Computed values

1. ReS8Ta3 (#187): LDA mean density of states in a window of roughly ±0.4 eV centred on EF 0.615 states/eV per atom
2. ordered PbGe0.75Sn0.25 (#38), at 1 GPa: HSE06 mean density of states in a window of roughly ±0.2 eV centred on EF 0.156 states/eV per atom
3. Pd5PtC2 (C2): MACE-MPA-0 (machine-learned potential) volume 14 Å^3/atom
4. GaMn2Nb (#225): PBEsol theoretical band gap Eg 0.0 eV